First-principles data

Formula & Space group & Case & Functional & Remark & Result \\
\hline
aqueous Si(OH)3-H & - & before any attack on the bond shown by the dash & B3LYP-D4/C-PCM & - & Si–H_LG distance (LG: leaving group) 1.467 Å \\
Ge & No. 194 & (0001) intrinsic stacking fault with ...ABABCACA... stacking & DFT (r2SCAN) & - & dilatation normal to the fault plane -0.05 Å \\
otherwise clean silicon (001)-2×1 surface with one germanium atom just beneath the site & - & reaction SiH2Cl* → SiH2* + Cl* (decomposition of an adsorbed fragment; the group's Cl moves to a surface Si atom that is three or more bonds from its site, and its Si atom bonds to a surface Si atom that is two bonds from its site) at the two atoms of one dimer (Si-SiH2Cl and Si-Cl), 2.36 nm² supercell & r2SCAN+rVV10 & a state with two lone dangling bonds may have a lower, spin-polarized form & length of the newly formed Cl-Si bond in the product 2.08 Å; bond distance of the new Si-Si bond in the product state 2.40 Å \\
CaCu5-type Cu5Y & No. 191 & orientation-averaged, single crystal, diffuse surface scattering (p = 0) & PBEsol + a Boltzmann size-effect model & not checked against measurements; its bulk resistivity comes from a calculation that missed its lab check & 295 K resistivity of a 5 nm-thick film 22.0 μΩ·cm; 295 K resistivity of a 10 nm-thick film 16.6 μΩ·cm; 295 K resistivity of a 20 nm-thick film 13.7 μΩ·cm; 295 K resistivity of a 50 nm-thick film 12.0 μΩ·cm \\
free-standing single layer of 1T-HfS2 with one adsorbed fluorine atom & - & - & r2SCAN+rVV10 & a shallow level, mostly set by the cell's size; depends on the cell's size; one charge is never the lowest in HSE06 (negative U); such values missed their lab check & E(0/−) - E_VBM 0.22 eV; E_CBM - E(0/−) 1.40 eV; vacuum-referenced (0/-1) charge transition level -6.48 eV \\
ZrB2 & No. 191 & cleavage fracture on (0001) planes, isostructural with AlB2, split between atomic planes initially 1.78 Å apart, exposing Zr on one face and B on the opposite face & DFT (r2SCAN) & not checked against measurements; r2SCAN probably overstates the clean faces' magnetism & work of cleavage into two relaxed (1×1) surfaces 8.01 J/m^2; ideal work of separation W_sep to create two unrelaxed surfaces 8.25 J/m^2; theoretical cohesive strength for rigid-block separation 48.3 GPa; crack opening at the maximum of the traction–separation curve 0.69 Å; ideal work of separation per severed bond (no relaxation) 0.75 eV \\
zincblende CdS & - & Ge replacing S & hybrid DFT (HSE06) & - & closest germanium–cadmium distance, charge state -1 2.51 Å; Ge displacement from the ideal lattice site, charge state -1 0.12 Å \\
OH-terminated amorphous SiO2 (4.1 OH nm⁻²) & - & reaction O-[C5H15N2Si]* + HfCl4 → O-HfCl3* + [C5H15N2Si]Cl at a full inhibitor layer of tris(dimethylamino)(methyl)silane (bound by SiMe(NMe2)3 + H* → SiC5H15N2* + C2H7N; 1.4 per nm²), A = 1.45 nm², P = 10 Pa & transition-state theory on rev-vdW-DF2//r2SCAN+rVV10 & not checked against measurements; an unconfirmed saddle; one patch of a glass that a learned potential made; other bonds change too; the slab has a lower form; with estimated vibrations & log10 of the site-normalized net reaction rate in s⁻¹ at 150 °C, with competing channels neglected -11.3; log10 of the site-normalized net reaction rate in s⁻¹ at 250 °C, with competing channels neglected -9.2; log10 of the site-normalized net reaction rate in s⁻¹ at 350 °C, with competing channels neglected -7.8 \\
Ga/Nb-substituted SrHfO3 in the perovskite structure (1 Hf-site Ga and 1 Hf-site Nb per 8 f.u.) & - & most favorable arrangement found, cell and ions relaxed, space group P-1, referred to pseudo-cubic axes a ≤ b ≤ c & DFT-PBEsol & the same calculation in r2SCAN+rVV10 missed its lab check & polar soft-mode frequency ω_SM along a 129 cm^-1; soft phonon frequency for polarization along b 179 cm^-1; soft-mode frequency (E ∥ c) 163 cm^-1; soft-mode fraction of the ionic dielectric constant along a 0.08; relative contribution of the soft mode to the lattice dielectric constant along b 0.17; fractional soft-mode contribution to ε_ion along c 0.14 \\
wurtzite BeO & P63mc & interstitial P & DFT (r2SCAN) & the guest may have taken a host atom's site; this charge state isn't settled & QTAIM charge of the P atom with the defect in the +3 charge state 2.32 e; QTAIM charge of the P atom with the defect in the -3 charge state -2.34 e \\
polar orthorhombic (Pca21) HfO2 with Sr on 3.12% of the cation sites and compensating vacancies on 1.56% of the O sites & - & (111) film, 0% biaxial strain, Hf31SrO63 SQS cell, homogeneous polarization switching with polar and spacer layers interchanged & DFT-PBEsol & not checked against measurements; another path to the same state is lower & ferroelectric switching barrier 84.0 meV per formula unit \\
elementary step H2* → 2 H* on CoSi2(110) with mixed Co/Si termination & - & - & harmonic transition-state theory on RPBE//rev-vdW-DF2 & - & log10 of the forward rate constant in s⁻¹ at 200 °C 11.8; log10 of the forward rate constant in s⁻¹ at 300 °C 12.1; log10 of the forward rate constant in s⁻¹ at 400 °C 12.3; log10(k_rev/s⁻¹) at 300 °C, per site at unit coverages 11.7; log10 of the reactive sticking coefficient at 300 °C -1.2 \\
cristobalite-like GeSe2 & No. 122 & Zn replacing Ge & DD-RSH-CAM & a further charge may be stable & highest stable charge q 0.00 e; lowest stable charge state q -2 e \\
reaction SiN(CH3)2* → N(CH3)2* + Si* on Si-terminated PtSi(011) (axes b < a < c) & - & - & optB88-vdW//rev-vdW-DF2 & not checked against measurements & reaction energy relative to isolated adsorbed species, without coadsorbate interactions -0.04 eV \\
amorphous In-Ga-Zn oxide (In:Ga:Zn = 4:2:3) & - & Zn atom (bonded to 4 O; 2.45 Å from the defect) at interstitial H (charge +1; as a hydroxyl; nearest metals Zn at 2.4 Å, In at 2.5 Å, Zn at 2.6 Å, In at 2.7 Å and Ga at 3.0 Å) & LAK on r2SCAN geometries & such values missed their lab check; a learned potential made the glass & ⁶⁷Zn quadrupole coupling constant (C_Q) 44.8 MHz \\
gaseous Al(CH3)2Br & - & 10 Pa in 100 Pa of N2 & unimolecular rate theory on r2SCAN-D4//PBE0-D3(BJ) & the same calculation in ωB97M-V missed its lab check on main-group rates & log10 of the upper-bound overall first-order rate of one-step unimolecular decomposition in s⁻¹ at 100 °C -26.5; log10 of the upper-bound overall first-order rate of one-step unimolecular decomposition in s⁻¹ at 200 °C -17.1; log10 of the upper-bound overall first-order rate of one-step unimolecular decomposition in s⁻¹ at 300 °C -11.0; log10 of the upper-bound overall first-order rate of one-step unimolecular decomposition in s⁻¹ at 400 °C -6.7; temperature where the upper bound to the summed rate of one-step unimolecular decomposition pathways equals 0.01 s⁻¹ 565 °C \\
H-terminated Si(100)-(2×1) with one H per dimer atom & - & reaction Si-H* + AlMe3 → Si-AlMe2* + CH4 (ligand exchange on a hydrogen-ended surface), 1.18 nm² supercell & transition-state theory on ωB97M-V//r2SCAN+rVV10 & not checked against measurements & log10 of the number of barrier crossings per second per free site from the gas at 1 Torr, 100 °C -10.3; log10 of the number of barrier crossings per second per free site from the gas at 1 Torr, 200 °C -8.1; log10 of the number of barrier crossings per second per free site from the gas at 1 Torr, 300 °C -6.7; log10 of the number of barrier crossings per second per free site from the gas at 1 Torr, 400 °C -5.6; log10(k/s⁻¹) from the adsorbed state at 100 °C -4.5; log10(k/s⁻¹) from the adsorbed state at 200 °C -0.9 \\
B2 AgY & - & after r2SCAN structural relaxation & DFT (r2SCAN) & - & average carrier speed at the Fermi level 6.61 ×10⁵ m/s \\
α-AlF3(01-12), five-coordinated site & - & reaction AlH* + 2 F* → Al vacancy + AlHF2(g) at a top Al atom (originally bonded to 5 F), 1.92 nm² supercell & ωB97M-V//r2SCAN+rVV10 & not checked against measurements; a state may be metastable & desorption energy (E_des) of the etch product 4.69 eV \\
gaseous PhEt & - & 10 Pa in 100 Pa of N2, PhEt: ethylbenzene & unimolecular rate theory on r2SCAN-D4//PBE0-D3(BJ) & the same calculation in ωB97M-V missed its lab check on main-group rates; faster routes may be missing & log10 of the upper-bound overall first-order rate of one-step unimolecular decomposition in s⁻¹ at 100 °C -21.7; log10 of the upper-bound overall first-order rate of one-step unimolecular decomposition in s⁻¹ at 200 °C -13.1; log10 of the upper-bound overall first-order rate of one-step unimolecular decomposition in s⁻¹ at 300 °C -7.6; log10 of the upper-bound overall first-order rate of one-step unimolecular decomposition in s⁻¹ at 400 °C -3.6; temperature where the upper bound to the summed rate of one-step unimolecular decomposition pathways equals 0.01 s⁻¹ 455 °C \\
Hf(OMe)4 adsorbed on bare β-Mo2N(001) & - & associative (non-dissociative) adsorption at 0.69 nm⁻² & vdW-DF2 & the same calculation in r2SCAN+rVV10 missed its lab check; counts from the monomer, though the vapour can be largely dimers; the surface is metastable, as it has a lower form & adsorption energy, defined as E(adsorbate/surface) − E(surface) − E(free adsorbate) -2.83 eV \\
Mo(110) (clean surface) & - & ordered monolayer of the phosphonic acid C10H6F17O3P (R-PO(OH)2 → RPO3* + H2, R = 1H,1H,2H,2H-perfluorodecyl), grafting density 2.38 molecules/nm², 1 per simulation cell & rev-vdW-DF2 & this kind of calculation missed its lab check; such changes were mostly too negative & work function shift ΔΦ on coating -0.50 eV \\
aqueous cleavage of the Ge-H bond of GeH(GeH3)2-H (a cluster model of germanium) by water (helped by ethylenediamine) & - & associative pathway, 3 additional explicit waters, etchant concentration 1 mol/L & ωB97M-V/SMD//B3LYP-D4 & this method missed its lab check; the change with temperature is unreliable; rough, as its top isn't a saddle; ωB97M-V's barriers for Ge and SiGe are far above those from measured etch rates & maximum Gibbs energy rise from the reactants or any minimum to a later transition state at 80 °C 157.8 kJ/mol; common logarithm of the transition-state theory (TST) rate per bond per second in 1 molar etchant at 80 °C -10.5 \\
bare (110) face of tungsten & - & reaction Hf(NMe2)4 → C8H23HfN4* + H* (by C-H scission; Hf(NMe2)4 = tetrakis(dimethylamido)hafnium) at a full inhibitor layer of N,N-dimethylaniline (bound by PhNMe2 → C8H10N* + ½ H2; 2.0 per nm²), less one molecule per cell,, A = 1.48 nm², P = 10 Pa & transition-state theory on optB88-vdW//r2SCAN+rVV10 & not checked against measurements; with estimated vibrations & Arrhenius activation energy referenced to the adsorbed state at 250 °C 0.56 eV; log10[k(250 °C)/s⁻¹] for the adsorbed precursor state reacting 7.7; log10(k_−1/s⁻¹) for the reverse step at 250 °C 1.6; log10 of the reactive sticking coefficient at 250 °C -6.4 \\
Rh2Si & No. 62 & Rh-site vacancy, multiplicity 4, point symmetry .m., most stable such form found & r2SCAN + dilute-defect thermodynamics & this method missed its lab check on diffusion in compounds & apparent defect formation energy at 300 °C, stoichiometric composition 1.41 eV; effective formation energy at 300 °C with 0.2 at.% excess Rh 1.88 eV; effective formation energy at 300 °C with 0.2 at.% excess Si 0.50 eV \\
gas-phase dissociative electron attachment e⁻ + iPrOH → OiPr + H⁻ & - & parent molecule: isopropanol & CCSD(T)//ωB97X-D3(BJ) & not checked against measurements & 0 K thermochemical threshold energy 3.78 eV \\
CO⁺ + FeI(CO)2 + 2e⁻ fragmentation channel of gas-phase FeI(CO)3 under electron impact & - & - & PBE0-D3(BJ)//ωB97X-D3(BJ) & not checked against measurements; a ground state's spin is unsure & 0 K thermochemical threshold energy 14.88 eV \\
third transition state in the aqueous cleavage of the V-O bond of VO(OH)2-OVO(OH)2 (a cluster model of V2O5) by H2O2 (keeping its O-O bond) & - & 3 further explicit waters, etchant at 1 mol/L, a path on which the metal first binds the new group; at this point: V-O forms and H transfer & ωB97M-V/SMD//B3LYP-D4 & - & bond order (Wiberg) of the V–O linkage to the departing fragment 0.96; charge of the central V in Knizia's intrinsic atomic orbital scheme 1.49 e; IAO partial charge of the leaving oxygen atom -0.73 e; Wiberg bond index (WBI) for the incipient V–O bond 0.10 \\
hydroxylated ZrO2(-111) in the monoclinic phase, with 4.5 bridging OH/nm² & - & reaction C6H11O* + H2O → C6H12O + OH* at a full inhibitor layer of 3-hexyne (bound by hexyne + H* → C6H11*; 3.0 per nm²), surface cell area 1.33 nm² & ωB97M-V//r2SCAN+rVV10 & r2SCAN+rVV10 missed its lab check on layers' densities and losses & ΔE_rxn (separated reactants → adsorbed products) -0.21 eV; overall reaction energy, separated reactants to separated products 0.92 eV; ΔE_rxn (separated reactants → separated products, surface annealed) 0.71 eV; energy required to desorb the gaseous product 1.13 eV \\
F on O's site in amorphous In-Ga oxide (In:Ga = 1:1) & - & at an O site originally bonded to Ga at 1.89 Å, Ga at 1.92 Å, In at 2.16 Å, Ga at 2.20 Å & HISS & a learned potential made the glass; not checked against measurements; one site in one model & energy of the oxygen vacancy filling reaction with half a molecule of F2 (defect charge 0 unfilled and +1 filled, Fermi level at the conduction band minimum, negative if favoured) -4.25 eV; energy of the oxygen vacancy filling reaction with half a molecule of F2 (defect charge +2 unfilled and +1 filled, Fermi level at the conduction band minimum, negative if favoured) -4.65 eV \\
tetragonal LaC2 & I4/mmm & r2SCAN structure & hybrid DFT (HSE06) & - & ballistic-limit conductance per cross-sectional area, current crossing the (001) plane 0.697 ×10¹⁵ S/m²; ballistic-limit conductance per cross-sectional area, current crossing the (100) plane 0.558 ×10¹⁵ S/m²; ballistic-limit conductance per cross-sectional area, current crossing the (110) plane 0.524 ×10¹⁵ S/m²; ballistic-limit conductance per cross-sectional area, current crossing the (101) plane 0.597 ×10¹⁵ S/m²; ballistic-limit conductance per cross-sectional area, current crossing the (111) plane 0.553 ×10¹⁵ S/m² \\
the gas-phase dissociation WSCl4 → WCl4 + S & - & - & CCSD(T)//ωB97X-D3(BJ) & not checked against measurements; some of this molecule's thresholds have a large triples correction & bond dissociation energy D_0 4.10 eV \\